DFT results

1. Hg16Cd15PdO16Se16 in P1, #1: r²SCAN ρ 7.94 g cm⁻³, energy relative to competing phases 158 meV/atom, cohesive energy 2.36 eV per atom
2. GeAs4Te7 in P-3m1, #164: r²SCAN ρ 6.05 g cm⁻³, energy relative to competing phases 38 meV/atom, cohesive energy 2.58 eV per atom
3. ErMo6S8 in R-3, #148: r²SCAN ρ 6.13 g cm⁻³, energy relative to competing phases -19 meV/atom, D(E_F) 0.37 per eV per atom
4. TaPt12Ag3 in P4/mmm, #123: r²SCAN ρ 18.91 g cm⁻³, energy relative to competing phases 64 meV/atom, cohesive energy 5.49 eV per atom, D(E_F) 0.85 per eV per atom
5. Hf4O in P-43m, #215, spin polarization neglected: r²SCAN ρ 11.96 g cm⁻³, cohesive energy 6.62 eV per atom, D(E_F) 1.30 per eV per atom
6. Sr5SnNb36O96 in Pm, #6: r²SCAN ρ 5.01 g cm⁻³, energy relative to competing phases 14 meV/atom, cohesive energy 6.68 eV per atom
7. RbBiCl4 in Cmc2_1, #36: r2SCAN+rVV10 ρ 3.71 g cm⁻³, energy relative to competing phases 37 meV/atom, cohesive energy 3.05 eV per atom
8. DyPtBi in F-43m: revTPSS ρ 12.79 g cm⁻³, D(E_F) 0.02 per eV per atom
9. monoclinic TaNi3: r²SCAN ρ 12.36 g cm⁻³, energy relative to competing phases -71 meV/atom, cohesive energy 5.82 eV per atom, D(E_F) 0.43 per eV per atom
10. ScIr2Al in Fm-3m: r²SCAN ρ 12.72 g cm⁻³, cohesive energy 6.56 eV per atom, D(E_F) 0.055 per eV per atom
11. Rb2Pb2Se3 in C2/c: r²SCAN ρ 5.53 g cm⁻³, energy relative to competing phases -13 meV/atom, cohesive energy 3.06 eV per atom
12. Ti7Ta8RuC16 in P-1, #2: r²SCAN ρ 10.13 g cm⁻³, energy relative to competing phases 64 meV/atom, cohesive energy 7.79 eV per atom, D(E_F) 0.24 per eV per atom
13. TlCu4Se3 in P4/mmm, #123: GGA-PBEsol ρ 7.79 g cm⁻³, energy relative to competing phases 26 meV/atom, D(E_F) 0.33 per eV per atom
14. In24TaAs7O56 in C2, #5: r²SCAN ρ 7.13 g cm⁻³, energy relative to competing phases 31 meV/atom, cohesive energy 4.51 eV per atom
15. Ti2FeCoSb2 in R3m, #160: r²SCAN ρ 7.28 g cm⁻³, energy relative to competing phases 33 meV/atom, cohesive energy 4.46 eV per atom, D(E_F) 0.43 per eV per atom
16. FeNi in I4_1/amd, #141: r²SCAN ρ 8.44 g cm⁻³, energy relative to competing phases 47 meV/atom, cohesive energy 4.72 eV per atom, D(E_F) 0.83 per eV per atom; vs lab value: FeNi (tetrataenite, P4/mmm): density 8.28 g/cm³